Computed values

formula	space group	case	functional	remark	result	measured
K2Rh2SeS3	Cm	-	hybrid DFT (HSE06)	-	cell parameter a 15.51 Å; lattice parameter b 3.684 Å; c-axis lattice parameter 6.380 Å; density 4.587 g/cm^3; mean nearest-neighbor separation 2.596 Å; conventional unit cell angle β 114.2 deg	-
SrMg2As2	I4/mmm	-	DFT-PBEsol	doubtful: the gap is so narrow that the bands may be inverted	harmonic mean of the directional hole effective masses 0.384 m_e	-
In3Ga3As2Sb4	C222	2 + 2 superlattice	DFT-PBEsol	-	E_f 0.02 eV atom⁻¹	-
In2O3 (indium oxide)	No. 164	-	DSH	-	computed band gap 2.65 eV	In2O3 (cubic, Ia-3): band gap = 2.8 eV
Ta2WAl	No. 123	-	MS2	-	N(E) within ~0.4 eV of E_F 0.587 states/eV per atom	-
Ru3Co2Cu	No. 156	-	MS0	doubtful: it includes the strain energy of another functional's geometry	E_f 0.10 eV atom⁻¹	-
AgHfZrPd	No. 99	-	DFT-PBEsol	-	E_f -0.42 eV atom⁻¹	-
TaPd2Ni	No. 139	-	r2SCAN+rVV10	-	N(E) within ~0.4 eV of E_F 0.424 states/eV per atom	-
MoIr2Ga	No. 123	-	DFT (r2SCAN)	-	volume per atom 14.3 Å³ per atom	-
ordered ZrTaSe0.5S0.5Te3	No. 156	superlattice period 1 + 1	DFT (LDA)	doubtful: it includes the strain energy of another functional's geometry	E_f -0.75 eV atom⁻¹	-
Mg2YSiGe	No. 67	superlattice period 2 + 2	DFT-PBEsol	-	computed band gap 0.00 eV	-
ZrHfCrSe	No. 38	superlattice period 1 + 1	MS2	-	computed band gap 0.00 eV	-
ordered HgSe0.5S0.5	No. 115	superlattice period 2 + 2	DFT (r2SCAN)	-	Voigt–Reuss–Hill shear modulus 13.84 GPa; isotropic Young's modulus in the Voigt–Reuss–Hill (VRH) scheme 38.24 GPa; Poisson's ratio from the Hill-averaged bulk and shear moduli 0.382; polycrystalline longitudinal elastic wave velocity v_l 3.079 km s⁻¹; v_t (polycrystal) 1.347 km s⁻¹; Debye temperature from elastic constants 149.3 K	-
InVO4	Cmcm	-	PBEsol+U	-	effective mass of electrons 2.11 m_e	-
CuAgP2N4	No. 17	superlattice period 2 + 2	rSCAN	doubtful: it includes the strain energy of another functional's geometry	E_f -0.14 eV atom⁻¹	-
Ti3Nb3Si2	No. 25	superlattice period 1 + 1	AM05	-	N(E) within ~0.4 eV of E_F 0.884 states/eV per atom	-
ordered Mg0.5Cd0.5GeP2	No. 160	superlattice period 2 + 2	DFT (r2SCAN)	-	computed band gap 0.00 eV	-
Sc4CoZnAl2	No. 166	-	SevenNet-0 (machine-learned potential)	-	volume per atom 18.2 Å³ per atom	-
SrLiP	No. 187	-	DFT-PBEsol	-	volume per atom 21.8 Å³ per atom	-
CaMgPb2P4	P2221	2 + 2 superlattice	DFT (r2SCAN)	-	harmonic mean of the directional hole effective masses 0.383 m_e	-
TiVMo2Se4Te4	No. 156	superlattice period 1 + 1	r2SCAN+rVV10	-	volume per atom 23.6 Å³ per atom	-
AgAu	No. 51	superlattice period 1 + 1	SevenNet-l3i5 (machine-learned potential)	-	volume per atom 18.1 Å³ per atom	-
Mg2RuAg	No. 123	-	WC	-	computed band gap 0.00 eV	-
Rh2PtTi2Al2	P21/m	2 + 2 superlattice	DFT (r2SCAN)	-	volume per atom 15.6 Å³ per atom	-